First-principles data

Mo (110), bare, MoCl5 adsorbed on a full inhibitor layer of butylamine (bound by BuNH2 → C4H10N* + ½ H2; 5.9 per nm²), less one molecule per cell,, 1.54 nm² supercell, gas pressure 10 Pa by transition-state theory on r2SCAN+rVV10 (remark: not checked against measurements; it binds more strongly between the inhibitors; the adsorbed precursor is ionized, so this holds only at about one per cell; with estimated vibrations) -> log10 of the equilibrium site occupancy (fraction of sites) by the intact molecule at 400 °C, neglecting reactions 0.0
bare Ru(0001), RuO4 adsorbed on a full inhibitor layer of trimethylamine (bound by NMe3 → C3H8N* + ½ H2; 3.2 per nm²), 1.57 nm² cell, gas at 10 Pa by transition-state theory on optB88-vdW//r2SCAN+rVV10 (remark: not checked against measurements; with estimated vibrations) -> log10 of the equilibrium site occupancy (fraction of sites) by the intact molecule at 250 °C, neglecting reactions 0.0
amorphous Al₂O₃ surface with an OH density of 7.2 nm⁻², trimethylamine adsorbed, 1.11 nm² supercell, gas pressure 10 Pa by transition-state theory on r2SCAN+rVV10 (remark: not checked against measurements; one patch of a glass that a learned potential made; the slab has a lower form) -> log10 of the equilibrium site occupancy (fraction of sites) by the intact molecule at 250 °C, neglecting reactions -0.9
amorphous SiO₂ surface with an OH density of 4.1 nm⁻², dimethylbis(methylcyclopentadienyl)hafnium adsorbed, 1.45 nm² supercell, gas pressure 10 Pa by transition-state theory on r2SCAN+rVV10 (remark: not checked against measurements; one patch of a glass that a learned potential made; the slab has a lower form) -> log10 of the equilibrium site occupancy (fraction of sites) by the intact molecule at 250 °C, neglecting reactions -4.3
bare Cu(111), tetrakis(dimethylamido)hafnium adsorbed on a full inhibitor layer of benzenethiol (bound by PhSH → C6H5S* + ½ H2; 5.4 per nm²), less one molecule per cell,, 1.48 nm² cell, gas at 10 Pa by transition-state theory on r2SCAN+rVV10 (remark: not checked against measurements; with estimated vibrations) -> log10 of the equilibrium site occupancy (fraction of sites) by the intact molecule at 250 °C, neglecting reactions -9.7
amorphous Ta₂O₅ surface with an OH density of 4.7 nm⁻², MoCl5 adsorbed on a full inhibitor layer of acetic acid (bound by AcOH + OH* → C2H3O2* + H2O; 3.9 per nm²), 1.27 nm² supercell, gas pressure 10 Pa by transition-state theory on rev-vdW-DF2//r2SCAN+rVV10 (remark: not checked against measurements; one patch of a glass that a learned potential made; the slab has a lower form; with estimated vibrations) -> log10 of the equilibrium site occupancy (fraction of sites) by the intact molecule at 400 °C, neglecting reactions -4.5
amorphous HfO₂ surface with an OH density of 6.7 nm⁻², HfI4 adsorbed on a full inhibitor layer of aniline (bound by aniline + OH* → C6H6N* + H2O; 4.2 per nm²), less one molecule per cell,, 1.19 nm² supercell, gas pressure 10 Pa by transition-state theory on rev-vdW-DF2//r2SCAN+rVV10 (remark: not checked against measurements; one patch of a glass that a learned potential made; with estimated vibrations) -> log10 of the equilibrium site occupancy (fraction of sites) by the intact molecule at 250 °C, neglecting reactions -9.7
amorphous Si₃N₄ with 4.3×10¹⁴ cm⁻² NH₂ and 4.3×10¹⁴ cm⁻² NH, tetraisopropoxohafnium adsorbed on a full inhibitor layer of acetylacetone (enol) (bound by Hacac + NH2* → C5H7O2* + NH3; 3.4 per nm²), less one molecule per cell,, 1.16 nm² supercell, gas pressure 10 Pa by transition-state theory on ωB97M-V//r2SCAN+rVV10 (remark: not checked against measurements; crowded by its periodic images; one patch of a glass that a learned potential made; the slab has a lower form; with estimated vibrations) -> log10 of the equilibrium site occupancy (fraction of sites) by the intact molecule at 250 °C, neglecting reactions -5.7
clean TiN(100), Mo(C6H6)2 adsorbed on a full inhibitor layer of acetylacetone (enol) (bound by Hacac → C5H7O2* + ½ H2; 3.4 per nm²), 1.78 nm² supercell, gas pressure 10 Pa by transition-state theory on rev-vdW-DF2//r2SCAN+rVV10 (remark: not checked against measurements; a structure isn't fully relaxed; its electronic state is in doubt; with estimated vibrations) -> log10 of the equilibrium site occupancy (fraction of sites) by the intact molecule at 250 °C, neglecting reactions -8.4
amorphous TiO₂ surface with an OH density of 4.1 nm⁻², tricarbonyl(2,3-dimethylbutadiene)ruthenium adsorbed, 1.46 nm² supercell, gas pressure 10 Pa by transition-state theory on rev-vdW-DF2//r2SCAN+rVV10 (remark: not checked against measurements; one patch of a glass that a learned potential made) -> log10 of the equilibrium site occupancy (fraction of sites) by the intact molecule at 250 °C, neglecting reactions -7.3
model Ru native oxide: disordered RuO₂ overlayer on Ru(0001), 3.8 OH per nm², HfCl4 adsorbed on a full inhibitor layer of aniline (bound by aniline + OH* → C6H6N* + H2O; 3.8 per nm²), 1.57 nm² supercell, gas pressure 10 Pa by transition-state theory on rev-vdW-DF2//r2SCAN+rVV10 (remark: not checked against measurements; its electronic state is in doubt; one patch of a glass that a learned potential made; with estimated vibrations) -> log10 of the equilibrium site occupancy (fraction of sites) by the intact molecule at 250 °C, neglecting reactions -12.0
bare W(110), tetrakis(dimethylamido)molybdenum adsorbed on a full inhibitor layer of bis(dimethylamino)dimethylsilane (bound by SiMe2(NMe2)2 → SiC4H12N* + C2H6N*; 1.3 per nm²), 1.48 nm² cell, gas at 10 Pa by transition-state theory on rev-vdW-DF2//r2SCAN+rVV10 (remark: not checked against measurements; with estimated vibrations) -> log10 of the equilibrium site occupancy (fraction of sites) by the intact molecule at 250 °C, neglecting reactions -10.1
bare Co(0001), tetrakis(dimethylamido)zirconium adsorbed, 0.84 nm² cell, gas at 10 Pa by transition-state theory on optB88-vdW//r2SCAN+rVV10 (remark: not checked against measurements; crowded by its periodic images) -> log10 of the equilibrium site occupancy (fraction of sites) by the intact molecule at 250 °C, neglecting reactions 0.0
amorphous WO3 with 4.1 OH per nm² (a model of tungsten's native oxide), HfCl4 adsorbed on a full inhibitor layer of (dimethylamino)trimethylsilane (bound by SiMe3(NMe2) + H* → SiC3H9* + C2H7N; 2.7 per nm²), less one molecule per cell,, 1.46 nm² cell, gas at 10 Pa by transition-state theory on r2SCAN+rVV10 (remark: not checked against measurements; one patch of a glass that a learned potential made; with estimated vibrations) -> log10 of the equilibrium site occupancy (fraction of sites) by the intact molecule at 250 °C, neglecting reactions -3.0